Computed values

## (NH2 + H)/AlN(10-10) at full coverage (one NH2 atop each surface Al, one H atop each surface N), band of the Al-N stretch of NH2 bonded to Al (mixed with the motion of the slab's own bonds; rock of NH2 bonded to Al; 5 modes per cell) at the reacting site after the step N-H* + HfCl4 → N-HfCl3* + HCl, simulation cell of 0.9 nm²
r²SCAN+rVV10 results
remark: noisy force constants; the product may have lower forms
Cartesian harmonic force constant k coupling the two atoms along their bond: 16.3 eV/Å²
weight of the assigned motion in the band: 63 %

## amorphous InGaZnO4 surface model (OH coverage = 6.9 nm⁻²), band of the O-H stretch of hydrogen-bonded OH bonded to two Zn (one mode per cell) at the reacting site before the step O-H* + O-AlMe2* → (O)2AlMe* + CH4 (earlier: AlMe3 monomer binds at O-H and loses Me as CH4), simulation cell of 1.2 nm²
r²SCAN+rVV10 results
remark: one small patch, and a learned potential made the glass; noisy force constants
Cartesian harmonic force constant k coupling the two atoms along their bond: 44.2 eV/Å²